[mBEEF] LiSnN (space group #186): theoretical band gap = 1.14 eV